r²SCAN run on Sr₂PdSn₈ (space group P4/mmm) finished: DOS at the Fermi level (SOC included) = 0.37 per eV per atom
r²SCAN run on Ru₂FeGa (space group Fm3̄m) finished: volume dependence of the magnetic moment, ∂ln m/∂ln V = 0.78, bulk modulus under hydrostatic loading = 235 GPa